1. Pd₆Mg₅Si (Cmmm, #65): r²SCAN magnetic moment 0.0 μB/atom